Calculated properties

- In<sub>2</sub>Ga<sub>3</sub>BP<sub>6</sub> in Pmm2: PET-MAD-S 1.6 (machine-learned potential) lowest optical phonon at the zone centre (negative if imaginary) 52.75 cm⁻¹
- Ba<sub>2</sub>CuNiO<sub>4</sub> in C2/m, under biaxial strain of -1% in the (001) plane: SevenNet-l3i5+D3(BJ) (machine-learned potential) lowest optical phonon at the zone centre (negative if imaginary) 63.86 cm⁻¹
- Lu4InGaN6 in P2/m: DFT (PBEsol) lowest optical phonon at the zone centre (negative if imaginary) 48.42 cm⁻¹
- LiZn<sub>2</sub>InO<sub>4</sub> in I-42m: r2SCAN meta-GGA lowest optical phonon at the zone centre (negative if imaginary) 124.0 cm⁻¹, mean electronic relative permittivity 4.097, long-wavelength refractive index (mean over directions) 2.024
- NbAl2Mn3 in P4/mmm: PET-OMat-S (machine-learned potential) lowest optical phonon at the zone centre (negative if imaginary) 128.4 cm⁻¹
- ordered CdS<sub>0.75</sub>Se<sub>0.25</sub> in P3m1: DFT (PBEsol) lowest optical phonon at the zone centre (negative if imaginary) 31.73 cm⁻¹, mean lattice thermal conductivity at 300 K 7.313 W/(m K), lattice thermal conductivity across the c axis at 300 K 7.746 W/(m K), lattice thermal conductivity along the c axis at 300 K 6.448 W/(m K), mean lattice thermal conductivity at 300 K with a single isotope of each element 7.549 W/(m K)
- antiperovskite Ca3AuN, uniaxially strained by -2.4% along [001]: PET-MAD-S 1.6 (machine-learned potential) lowest optical phonon at the zone centre (negative if imaginary) 69.05 cm⁻¹
- Pt2Mo-type VNi<sub>2</sub>, -2.4% biaxial strain parallel to (001), zero out-of-plane strain: HSE06 hybrid DFT lowest optical phonon at the zone centre (negative if imaginary) 204.0 cm⁻¹
- ordered Sc<sub>0.5</sub>Ga<sub>0.5</sub>N in P2/m, under biaxial strain of +1.2% in the (100) plane: DFT (PBEsol) lowest optical phonon at the zone centre (negative if imaginary) 58.62 cm⁻¹
- AlBNSb in Pmm2: r2SCAN meta-GGA lowest optical phonon at the zone centre (negative if imaginary) 131.0 cm⁻¹
- Pd<sub>5</sub>Ge in R32, in the unit cell of Pd<sub>5</sub>Sn: DFT (PBEsol) lowest optical phonon at the zone centre (negative if imaginary) 17.34 cm⁻¹
- BaAg2Sn3 in P6/mmm: DFT (PBEsol) lowest optical phonon at the zone centre (negative if imaginary) 34.07 cm⁻¹